DFT results

- rhombohedral Pd4GeSi3 (space group R3): SevenNet-l3i5 (machine-learned potential) bulk modulus 171 GPa
- trigonal B2AlAsSb2 (space group P3m1): r2SCAN bulk modulus 90 GPa
- In2CO (space group P-6m2): PBEsol bulk modulus 121 GPa
- wurtzite AlSb: LDA bulk modulus 56 GPa; vs expt.: AlSb (4-coordinated, F-43m): bulk modulus 57.3 GPa